When hexagonal Y2O2S (space group P-3m1) is calculated with PBE, the volume is 17 Å³ per atom.

We ran PBE on orthorhombic Ag1 Al8 Cu1 Ni2 Pt4 (space group Imm2) and found that its volume is 14 Å³ per atom.